Calculated properties

Al diffusion along the Σ19 (116)[1-10] symmetric tilt grain boundary in bcc Mo was studied in RPBE (remark: the same calculation in r2SCAN missed its lab check), where its solute segregation energy from the preferred site in bulk molybdenum (negative for binding) equals -0.58 eV.